Calculated properties

PET-OMAD-S (machine-learned potential) predicts that Hf3ZrP4 (space group P3m1) has a single-crystal elastic constant C44 of 135.7 GPa, a Poisson's ratio ν_H in the Hill approximation of 0.279, a longitudinal acoustic velocity (polycrystalline average) of 5.293 km s⁻¹, a polycrystalline shear wave velocity of 2.929 km s⁻¹ and a Θ_D (elastic) of 372.8 K.

PET-OMAD-S (machine-learned potential) gives Cd2HgTe3 (space group P3m1) a single-crystal elastic constant C44 of 10.24 GPa, a Poisson's ratio ν_H in the Hill approximation of 0.363, a longitudinal acoustic velocity (polycrystalline average) of 2.930 km s⁻¹, a polycrystalline shear wave velocity of 1.358 km s⁻¹ and a Θ_D (elastic) of 140.0 K.

PET-OMAD-S (machine-learned potential) predicts that Zn2Cd3S3Te2 (space group R3m) has a single-crystal elastic constant C44 of 16.22 GPa, a Poisson's ratio ν_H in the Hill approximation of 0.340, a longitudinal acoustic velocity (polycrystalline average) of 3.885 km s⁻¹, a polycrystalline shear wave velocity of 1.911 km s⁻¹ and a Θ_D (elastic) of 215.8 K.

SevenNet-l3i5 (machine-learned potential) gives VRu7 (space group P-6m2) a single-crystal elastic constant C44 of 64.92 GPa, a Poisson's ratio ν_H in the Hill approximation of 0.382, a longitudinal acoustic velocity (polycrystalline average) of 6.093 km s⁻¹, a polycrystalline shear wave velocity of 2.659 km s⁻¹ and a Θ_D (elastic) of 372.0 K.

PET-OMat-S (machine-learned potential) gives YAgSi (space group P63/mmc) a single-crystal elastic constant C44 of 52.44 GPa, a Poisson's ratio ν_H in the Hill approximation of 0.256, a longitudinal acoustic velocity (polycrystalline average) of 5.028 km s⁻¹, a polycrystalline shear wave velocity of 2.880 km s⁻¹ and a Θ_D (elastic) of 346.7 K.

EAM (force field) gives Ti3MoCu4 (space group R-3m) a single-crystal elastic constant C44 of 39.80 GPa, a Poisson's ratio ν_H in the Hill approximation of 0.341, a longitudinal acoustic velocity (polycrystalline average) of 5.212 km s⁻¹, a polycrystalline shear wave velocity of 2.559 km s⁻¹ and a Θ_D (elastic) of 350.4 K.

PET-OMat-S (machine-learned potential) predicts that Ru2Co2Ni (space group I4mm) has a single-crystal elastic constant C44 of 172.9 GPa, a Poisson's ratio ν_H in the Hill approximation of 0.248, a longitudinal acoustic velocity (polycrystalline average) of 5.861 km s⁻¹, a polycrystalline shear wave velocity of 3.391 km s⁻¹ and a Θ_D (elastic) of 490.3 K.

SevenNet-l3i5 (machine-learned potential) gives Pt4AuZn3 (space group I4/mmm) a single-crystal elastic constant C44 of 49.17 GPa, a Poisson's ratio ν_H in the Hill approximation of 0.397, a longitudinal acoustic velocity (polycrystalline average) of 3.942 km s⁻¹, a polycrystalline shear wave velocity of 1.628 km s⁻¹ and a Θ_D (elastic) of 221.5 K.

N12 predicts that BaSrPb (space group P4/nmm) (on the lattice of BaCaPb) has a single-crystal elastic constant C44 of 6.88 GPa, a Poisson's ratio ν_H in the Hill approximation of 0.325, a longitudinal acoustic velocity (polycrystalline average) of 2.646 km s⁻¹, a polycrystalline shear wave velocity of 1.346 km s⁻¹ and a Θ_D (elastic) of 131.8 K.

PET-OMat-S (machine-learned potential) gives MnWP2 (space group P63/mmc) a single-crystal elastic constant C44 of 176.6 GPa, a Poisson's ratio ν_H in the Hill approximation of 0.224, a longitudinal acoustic velocity (polycrystalline average) of 5.867 km s⁻¹, a polycrystalline shear wave velocity of 3.500 km s⁻¹ and a Θ_D (elastic) of 482.8 K.

PET-MAD-S 1.6 (machine-learned potential) predicts that Ta3TiC2Ge2 (space group P3m1) has a single-crystal elastic constant C44 of 142.1 GPa, a Poisson's ratio ν_H in the Hill approximation of 0.299, a longitudinal acoustic velocity (polycrystalline average) of 5.034 km s⁻¹, a polycrystalline shear wave velocity of 2.696 km s⁻¹ and a Θ_D (elastic) of 373.3 K.

SevenNet-l3i5 (machine-learned potential) predicts that Y2Mn3NiSi4 (space group P-4m2) has a single-crystal elastic constant C44 of 66.45 GPa, a Poisson's ratio ν_H in the Hill approximation of 0.288, a longitudinal acoustic velocity (polycrystalline average) of 6.061 km s⁻¹, a polycrystalline shear wave velocity of 3.308 km s⁻¹ and a Θ_D (elastic) of 439.8 K.

PBEsol predicts that TiRhCoZn (space group F-43m) has a single-crystal elastic constant C44 of 107.4 GPa, a Poisson's ratio ν_H in the Hill approximation of 0.313, a longitudinal acoustic velocity (polycrystalline average) of 6.039 km s⁻¹, a polycrystalline shear wave velocity of 3.150 km s⁻¹ and a Θ_D (elastic) of 449.4 K.

PET-OMat-S (machine-learned potential) predicts that Hf2ZrV3N6 (space group P-62m) has a single-crystal elastic constant C44 of 157.3 GPa, a Poisson's ratio ν_H in the Hill approximation of 0.221, a longitudinal acoustic velocity (polycrystalline average) of 7.619 km s⁻¹, a polycrystalline shear wave velocity of 4.561 km s⁻¹ and a Θ_D (elastic) of 691.5 K.

PET-OMat-S (machine-learned potential) gives CoNiCuAl2 (space group P3m1) a single-crystal elastic constant C44 of 44.21 GPa, a Poisson's ratio ν_H in the Hill approximation of 0.322, a longitudinal acoustic velocity (polycrystalline average) of 5.972 km s⁻¹, a polycrystalline shear wave velocity of 3.063 km s⁻¹ and a Θ_D (elastic) of 431.1 K.

PET-OMat-S (machine-learned potential) predicts that CdCu6In (space group P-6m2) has a single-crystal elastic constant C44 of 26.81 GPa and a Poisson's ratio ν_H in the Hill approximation of 0.442.